Computed values

Task: estimate the r²SCAN result for Ba3Ru2SnO9 (Cmmm).
Answer: net moment 0.29 μB/atom

Q: What does WC give for half-Heusler IrMnSb (F-43m) (+2.25% biaxial strain in the (111) plane, other dimensions held)?
A: The net moment is 1.04 μB/atom.
Measurements on unstrained IrMnSb (C1_b half-Heusler, F-43m) find a saturation moment per atom of 1.27 μB.

Q: What does GGA-PBEsol give for Heusler TiCo2Sn (Fm-3m)?
A: The net moment is 0.48 μB/atom.
Experiment gives it a saturation moment per atom of 0.5 μB (L2_1 Heusler).

Task: estimate the GGA-PBE result for LuScMn2O6 (P-3m1).
Answer: net moment 0.79 μB/atom

Q: What does LAK give for CrTiCN (Pm)?
A: The net moment is 0.00 μB/atom.

Q: What does GGA-PBE give for Mn2Ni5P7 (Cmc21)?
A: The net moment is 0.04 μB/atom.

Task: estimate the GGA-PBE result for Mn2CoNi5 (Pmmm).
Answer: net moment 1.20 μB/atom

Q: What does GGA-PBEsol give for ilmenite-type manganese metastannate (+3% biaxial strain in the (0001) plane, other dimensions held)?
A: The net moment is 0.00 μB/atom.